Calculated properties

We ran AM05 on the (11-20) surface of MgHg2Zn2Te5 in R3m (8.9 Å film) and found that its EA is 3.66 eV.
We ran hybrid DFT (HSE06) on the GaAl4As2Sb3(100) surface in No. 119 (6.3 Å thick film) and found that its EA is 4.77 eV.
When the nickel pyrophosphate(110) surface in No. 12 (5.0 Å thick film) is calculated with vdW-DF-cx (remark: not the ground state), the EA is 6.02 eV.
We ran TM on the Ga2AlB2As5(010) surface in No. 8 (3.7 Å thick film) and found that its EA is 3.97 eV.
When a (110) film of KNa2Sb (about 8 Å thick) is calculated with hybrid DFT (HSE06), the EA is 2.83 eV.
When the (010) surface of PbSnSTe in P21/m (8.6 Å film) is calculated with DFT (LDA), the EA is 3.89 eV.
We ran DFT-PBEsol on the Ba3Se2Po(10-10) surface in No. 164 (16.4 Å thick film) and found that its EA is 2.67 eV.
When the (110) surface of InGaAlP3 in Cmc21 (3.9 Å film) is calculated with DFT (r2SCAN), the EA is 3.34 eV.
We ran DFT (r2SCAN) on the (11-20) surface of LaYCu2O4 in P-3m1 (5.5 Å film) and found that its EA is 1.53 eV.
We ran hybrid DFT (HSE06) on the LaNiO3(010) surface in No. 15 (8.2 Å thick film) (remark: doubtful) and found that its EA is 6.26 eV.
We ran DFT (LDA) on the (001) surface of CsAgBr2 in P4/nmm (10.1 Å film) and found that its EA is 3.50 eV.
We ran SCAN on the Sr2HgAsSb(110) surface in No. 36 (8.8 Å thick film) and found that its EA is 2.17 eV.
When a (110)-oriented film of Ga2NP (ca. 9 Å thick, in the ordered crystal's own setting, outermost P sites occupied by Sb) is calculated with sX-LDA, the EA is 3.90 eV.
We ran HSEsol on a 2D sheet of In2Sb4Se4Te5 in No. 8 (1 ML) and found that its EA is 4.78 eV.
When the HgGa4As4S(11-20) surface in No. 160 (8.0 Å thick film) is calculated with HLE17, the EA is 4.87 eV.
When a 2D sheet of SrPb2O2Cl2 in No. 12 (1 ML) is calculated with hybrid DFT (HSE06), the EA is 2.69 eV.